## Si-N bond breaking by acid hydrolysis (H3O⁺ in water, Si3N4 cluster model Si(NH2)(OH)2-NH2), 3 extra explicit H2O, [etchant] = 1 M, associative alternative to the lowest pathway found
ωB97M-V/C-PCM//B3LYP-D4 results
remark: this method missed its lab check; ωB97M-V's Si-N barriers are far below those from measured etch rates
Gibbs energy barrier at 25 °C (largest rise from the reactants or any minimum reached first): 27.5 kJ/mol

## SiH4 on an otherwise clean Ni(111) surface, coverage 1.20 per nm², reacted: split into SiH3 (on Ni) and H (on Ni), 1 Si-H bond opened
RPBE results
shortest bond from adsorbate Si to surface Ni: 2.22 Å

## the gas-phase reaction AlMeCl2(PH3) → AlMeCl2 + PH3
ωB97M-V//PBE0-D3(BJ) results
remark: this method missed its lab check
bond dissociation enthalpy at 298 K: 56.5 kJ/mol
Gibbs energy of reaction at 298 K and 1 bar: 16 kJ/mol
Gibbs energy of reaction at 500 K and 1 bar: -12 kJ/mol
Gibbs energy of reaction at 700 K and 1 bar: -40 kJ/mol

## BH overlayer on Cu(111), cell cross-section 0.9 nm^2
rev-vdW-DF2 results
work function (1.1 per nm²): 5.09 eV
mean Bader charge per adsorbate (1.1 per nm²): -0.03 e
work function (6.7 per nm²): 5.08 eV
mean Bader charge per adsorbate (6.7 per nm²): -0.11 e
work function (11.1 per nm²): 5.62 eV
mean Bader charge per adsorbate (11.1 per nm²): -0.11 e

## the gas-phase dissociative electron attachment e⁻ + CH2(SiH3)2 → SiH3CHSiH3 + H⁻, parent molecule: 1,3-disilapropane
B2GP-PLYP-D3(BJ)//ωB97X-D3(BJ) results
remark: not checked against measurements
thermochemical threshold energy at 0 K: 3.61 eV

## rearranged form of bare β-Si3N4(0001), after replacing 2 N by 3 O at 2.7 places per nm², reaction 2 N(surface) + 3/2 O2(g) → 3 O(surface) + N2(g), 1.50 nm^2 surface supercell
r2SCAN+rVV10 results
remark: not checked against measurements; a rebuilt layer, which a real surface needn't reach; its edge-sharing tetrahedra may be unusually reactive
mean reaction energy (from zero up to this coverage): -11.11 eV

## Si4O5N2 (amorphous), one H2O molecule
transition-state theory on PBE0-D3(BJ) on r2SCAN+rVV10 geometries results
remark: not checked against measurements; a learned potential made the glass; for the intact gas, which may also react with the glass; uncertain by an order of magnitude or more; a real film may be far more permeable; in some cells a lower path may be missing, or the top is approximate, as no saddle converged
log10 of the permeability in mol/(m s Pa) (dilute gas, 200 °C, median over 5 cells): -24.8
log10 of the permeability in mol/(m s Pa) (dilute gas, 400 °C, median over 5 cells): -22.0
log10 of the permeability in mol/(m s Pa) (dilute gas, 900 °C, median over 5 cells): -19.0

## reaction cyclo[CH(SiH)CHCHCHCH]* → cyclo[CH(Si)CHCHCHCH]* + H* on Si-terminated TiSi(210) (axes b < c < a)
optB88-vdW//rev-vdW-DF2 results
remark: not checked against measurements
reaction energy (each species adsorbed separately): 0.31 eV

## coordination of the HO2⁻ anion to [Al(HO2)2(H2O)4]⁺ in water to yield neutral [Al(HO2)3(H2O)3] and release one H2O, ligand, in any protonation state: peroxide
ωB97M-V/SMD//B3LYP-D4 with 12 explicit outer waters plus a DLPNO-CCSD(T) correction found without them results
remark: the same calculation in ωB97M-V/SMD missed its lab check; the method's mean absolute error on like measurements is 2.3 log units
log10 of the binding constant at 25 °C: 5.6

## bare β-Ga2O3(010), O atom (in ClMoO2; bonded to Mo) of the adsorbed product of the step MoO2Cl2 → MoO2Cl* + Cl*, coverage 0.73 per nm²
r2SCAN ΔSCF on r2SCAN+rVV10 geometries results
remark: its lab check passed, but had no case like this; the surface is metastable, as it has a lower form; the product may have lower forms
initial-state part of the O 1s shift (relative to the substrate's own line): 1.54 eV

## aqueous Si(OSiH3)2(OH)-OSiH3 + H3PO4 reaction (Si–O cleavage, SiO2 cluster model), second alternative to the lowest reaction path found, via an associative mechanism, 3 extra explicit waters, c(etchant) = 1 mol/L
r2SCAN-D4/SMD//B3LYP-D4 results
remark: this method missed its lab check
Gibbs energy barrier at 25 °C (largest rise from the reactants or any minimum reached first): 84.1 kJ/mol

## amorphous InGaZnO4 of low density (4.75 g/cm³), O atom (neighbours Ga at 1.94 Å (which has 3 O), Zn at 2.10 Å (4 O), In at 2.22 Å (4 O), In at 2.35 Å (5 O); H at 1.90 Å; 1.9 Å from the defect) at an O vacancy holding two H (charge +1; as two H on metals; the missing O was bonded to 2 In and 1 Ga; nearest metals Ga at 1.7 Å, In at 2.0 Å, In at 2.4 Å, Ga at 3.3 Å and Zn at 3.9 Å)
LAK on r2SCAN geometries results
remark: a learned potential made the glass; the structure isn't a minimum in HSE06; this form is never the stable one in HSE06
isotropic ¹⁷O hyperfine coupling: -98.0 MHz
principal ¹⁷O hyperfine value (smallest in size): -63.0 MHz
principal ¹⁷O hyperfine value (middle in size): -63.0 MHz
principal ¹⁷O hyperfine value (largest in size): -170 MHz